First-principles data

At the DFT-PBEsol level, a (1 0 0) slab of Ti4CN (space group I-4m2) (film thickness 8.3 Å) shows a surface energy of 2.0 J/m².
At the DFT-PBE level, a (0001) slab of hexagonal tantalum disilicide (film thickness 6.6 Å) shows a surface energy of 2.3 J/m².
At the PET-OMAD-S (machine-learned potential) level, the (11-20) surface of TiMoN2 (space group P-6m2) (4.3 Å film) shows a surface energy of 2.3 J/m².
According to PET-MAD-S 1.6 (machine-learned potential), a (11-20) slab of HfSiC2 (space group R3m) (film thickness 4.9 Å) has a surface energy of 1.9 J/m².
According to DFT-r2SCAN, a (10-10) slab of hcp aluminium (space group P63/mmc) (film thickness 14.8 Å) (remark: doubtful: it includes the strain energy of another functional's geometry) has a surface energy of 0.9 J/m². Measurements on Al (fcc, Fm-3m) find a mean surface energy of 1.169 J/m² (polycrystal, ultrasonic measurement).
At the DFT-PBEsol level, the (110) surface of Cu (space group Fm-3m) (3.8 Å film) shows a surface energy of 1.9 J/m². In experiments on Cu (Fm-3m), the mean surface energy is 1.65 J/m².
At the r²SCAN+D3(BJ)-ATM level, the (100) surface of α-MgH2 (space group P42/mnm) (15.6 Å film) shows a surface energy of 0.8 J/m².
According to MACE-MPA-0 (machine-learned potential), a (1 0 0) slab of Fe3CoNi3 (space group Imm2) (film thickness 6.2 Å) has a surface energy of 2.4 J/m².
At the DFT-PBE level, a (0 0 1) slab of C49 zirconium disilicide (film thickness 3.7 Å) shows a surface energy of 1.6 J/m².
According to DFT-r2SCAN, the (11-20) surface of Cd2AsCl (space group R3m) (4.4 Å film) (remark: doubtful: it includes the strain energy of another functional's geometry) has a surface energy of 0.2 J/m².
At the SevenNet-l3i5 (machine-learned potential) level, a (0 1 0) slab of Ge3STe2 (space group Cm) (film thickness 4.0 Å) shows a surface energy of 0.2 J/m².
According to DFT (LDA), a (0 1 0) slab of Cd5HgS6 (space group Cm) (film thickness 6.3 Å) (remark: doubtful: it includes the strain energy of another functional's geometry) has a surface energy of 0.6 J/m².
According to PET-OMat-S (machine-learned potential), a (11-20) slab of SnHfGe2 (space group R3m) (film thickness 8.7 Å) (remark: doubtful: the cells may differ in a second way, such as a distortion that only some of them made, so their differences needn't come from the stated change) has a surface energy of -0.3 J/m².
At the DFT (LDA) level, the (001) surface of Hf2Cd (space group I4/mmm) (6.9 Å film) (remark: doubtful: it includes the strain energy of another functional's geometry) shows a surface energy of 2.9 J/m².
At the DFT (LDA) level, a (0001) slab of AgCu3O2 (space group R-3m) (film thickness 6.2 Å) (remark: doubtful: it includes the strain energy of another functional's geometry) shows a surface energy of 0.5 J/m².
According to DFT-PBEsol, a (11-20) slab of HfNbCN (space group P-6m2) (film thickness 5.6 Å) has a surface energy of 1.8 J/m².